Compound & Space group & Case & Method & Result \\
\hline
LaFeCo2 & R-3m & - & vdW-DF-cx & magnetization M 0.76 Bohr magnetons per atom \\
HgScAu$_2$Si$_2$ & #187 & biaxially strained by +1.5% in the (0001) plane & r2SCAN+SOC & mean atomic volume 18.5 Å3/atom \\
SrIn2PbCl6 & R3 & - & r2SCAN & lowest zone-centre optic mode frequency (negative when imaginary) 33.65 cm^-1 \\
Ta2CN & P-3m1 & - & SevenNet-l3i5 (machine-learned potential) & mean atomic volume 11.3 Å3/atom \\
Zr2Co2Ag & Immm & +1.5% biaxial strain in the (001) plane & PET-OMat-S (machine-learned potential) & lowest zone-centre optic mode frequency (negative when imaginary) 100.9 cm^-1 \\
CaB$_2$HfO$_6$ & #167 & biaxially strained by -3.6% in the (0001) plane & WC & calculated direct gap E$_g$,dir 5.028 eV \\
SrB2PtO6 & R-3 & +1% biaxial strain in the (11-20) plane & r2SCAN0 & calculated electronic band gap 5.05 eV \\
MoSeTe & #156 & - & rVV10 & lowest zone-centre optic mode frequency (negative when imaginary) 112.4 cm^-1 \\